Simulation summary

ZnMg2AsClI2 (space group Pm, No. 6)
functional: DFT (PBEsol)
remark: doubtful: the cell and its end members may not have kept one structure
ΔH_mix relative to Zn3AsClI2 (Pm) and Mg3AsClI2 (Pm): -27.61 meV per atom